Zr2AuGa2 in P4/mbm; r²SCAN; field gradient Vzz (Zr) -7.66 ×10²¹ V/m²; field gradient's asymmetry (Zr) 0.01; quadrupole coupling size (Zr) 32.6 MHz; highest NQR line (Zr) 9.78 MHz; field gradient Vzz (Ga) -6.18 ×10²¹ V/m²; field gradient's asymmetry (Ga) 0.15
ZnAu3Sr4 in Pmm2; r²SCAN; field gradient Vzz (Zn) 3.99 ×10²¹ V/m²; field gradient's asymmetry (Zn) 0.54; quadrupole coupling size (Zn) 11.8 MHz; highest NQR line (Zn) 3.36 MHz
Nb4ZrS8 in P6_3/mmc; r²SCAN; field gradient Vzz (Zr) -9.92 ×10²¹ V/m²; field gradient's asymmetry (Zr) 0.00; quadrupole coupling size (Zr) 42.2 MHz; highest NQR line (Zr) 12.7 MHz
Al7Ag2LaCa2 in R-3m; r²SCAN; field gradient Vzz (Ca) -0.41 ×10²¹ V/m²; field gradient's asymmetry (Ca) 0.00; quadrupole coupling size (Ca) 0.403 MHz; highest NQR line (Ca) 0.086 MHz; field gradient Vzz (La) 7.58 ×10²¹ V/m²; field gradient's asymmetry (La) 0.00